DFT results

Task: estimate the PBEsol result for a 2D form of FeO₄Rh.
Answer: mean nearest-neighbour (NN) spacing 1.899 Å, geometric thickness (center to center of the outermost atoms) 1.908 Å, lattice parameter a 2.927 Å, lattice parameter b 5.106 Å and average distance from the Rh site to its 6 nearest neighbors 1.991 Å

Q: What does PBEsol give for AgGa₂Li (space group Fm3̄m, cubic) (same cell size and shape as LiPdGa₂)?
A: The mean nearest-neighbour (NN) spacing is 2.635 Å and the average distance from the Ag site to its 8 nearest neighbors is 2.635 Å.

Q: What does PBEsol give for a 2D form of Br₂CoCrS₂ (in-plane εxx = εyy = -0.8%)?
A: The mean nearest-neighbour (NN) spacing is 2.315 Å, the geometric thickness (center to center of the outermost atoms) is 5.533 Å, the minimum distance from Co to its nearest neighbors is 2.213 Å and the longest Co bond length in the first coordination shell is 2.378 Å.

Task: estimate the r2SCAN result for CN₄Ti₅ (space group C2/m, monoclinic) ([001]–[010] shear strain: +0.75%).
Answer: mean nearest-neighbour (NN) spacing 2.107 Å, minimum distance from C to its nearest neighbors 2.096 Å and longest C bond length in the first coordination shell 2.119 Å

Task: estimate the PBEsol result for a sheet of As2Te3.
Answer: mean nearest-neighbour (NN) spacing 2.714 Å, geometric thickness (center to center of the outermost atoms) 6.004 Å, lattice parameter a 3.974 Å, lattice parameter b 9.910 Å and average distance from the Te site to its first coordination shell 2.763 Å

Q: What does PBE give for B₂Fe₅Si (space group I4/mcm, tetragonal) (under uniaxial strain of +1.5% in the [001] direction, other dimensions fixed)?
A: The mean nearest-neighbour (NN) spacing is 2.113 Å, the minimum distance from Fe to its nearest neighbors is 2.156 Å and the longest Fe bond length in the first coordination shell is 2.622 Å.

Q: What does rev-vdW-DF2 give for C₃Si₃Sn₂Ta₂ (space group R3m, rhombohedral) (same cell size and shape as Ge₂Si₃C₃Sn₂)?
A: The mean nearest-neighbour (NN) spacing is 2.164 Å and the average distance from the Ta site to its first coordination shell is 2.722 Å.

Q: What does PBE give for Cd₂MgTe₄Zn (space group I4̄, tetragonal) (ε_biax = +1% in the (001) plane, all other strains zero)?
A: The mean nearest-neighbour (NN) spacing is 2.766 Å, the minimum distance from Mg to its nearest neighbors is 2.830 Å and the longest Mg bond length in the first coordination shell is 2.830 Å.